Mn-Ni-Al compound MnNi₅Al₄ (space group P4/mmm, #123) by DFT-r2SCAN → resistivity × MFP, worst axis 10.2 ×10⁻¹⁶ Ω m², spin polarization of the current 23 %
Sr-Hg compound SrHg₃ (space group P6₃/mmc, #194) by DFT-r2SCAN → resistivity × MFP, worst axis 15.9 ×10⁻¹⁶ Ω m²
Y3ScGa12 (space group P4/mmm) by DFT-r2SCAN → resistivity × MFP, worst axis 10.9 ×10⁻¹⁶ Ω m²
Au-Zr-Ga compound Au₂ZrGa (space group I4/mmm, #139) by DFT-r2SCAN → resistivity × MFP, worst axis 14.4 ×10⁻¹⁶ Ω m²
Ta-Ni-Zn compound TaNi₅Zn₂ (space group I4/mmm, #139) by DFT-r2SCAN → resistivity × MFP, worst axis 29.7 ×10⁻¹⁶ Ω m²
platinum indium telluride (Pt₅InTe) (space group P4/mmm, #123) by DFT-r2SCAN → resistivity × MFP, worst axis 16.5 ×10⁻¹⁶ Ω m²
RhPdCu3 (space group Cm) by DFT-r2SCAN → resistivity × MFP, worst axis 17.3 ×10⁻¹⁶ Ω m²
Rh₂LaB₂C (space group I4/mmm, #139) by DFT-r2SCAN → resistivity × MFP, worst axis 20.9 ×10⁻¹⁶ Ω m²
Cr-Rh-Ir compound Cr₃RhIr₄ (space group I4/mmm, #139) by DFT-r2SCAN → resistivity × MFP, worst axis 26.3 ×10⁻¹⁶ Ω m²
zirconium copper germanide (Zr₂CuGe₄) (space group Cmcm, #63) by DFT-r2SCAN → resistivity × MFP, worst axis 48.9 ×10⁻¹⁶ Ω m²
rutile OsO₂ by DFT-r2SCAN → resistivity × MFP, worst axis 19.2 ×10⁻¹⁶ Ω m²
MgZr2Pd2Zn2 (space group C2/m) by DFT-r2SCAN → resistivity × MFP, worst axis 19.5 ×10⁻¹⁶ Ω m²
SrCaSi4 (space group I-4m2) by DFT-r2SCAN → resistivity × MFP, worst axis 33.6 ×10⁻¹⁶ Ω m²
Nb2MnRu3 (space group P63/mmc) by DFT-r2SCAN → resistivity × MFP, worst axis 20.2 ×10⁻¹⁶ Ω m²
hafnium manganese boride (Hf₃MnB₇) (space group Cmcm, #63) by DFT-r2SCAN → resistivity × MFP, worst axis 26.3 ×10⁻¹⁶ Ω m², spin polarization of the current 2 %
Au6ZnGe2 (space group C2/m) by DFT-r2SCAN → resistivity × MFP, worst axis 13.6 ×10⁻¹⁶ Ω m²